HISS predicts that a boron interstitial in monoclinic HfO2 (space group #14) (total magnetic moment 1 μB for q = +2 and 0 μB for q = +1, metastable configuration at q = +2) (remark: one charge is never the lowest (negative U); this method missed its lab check) has a (1+/2+) level relative to the valence band maximum of 3.65 eV and a (1+/2+) level's depth below the conduction band minimum of 2.93 eV.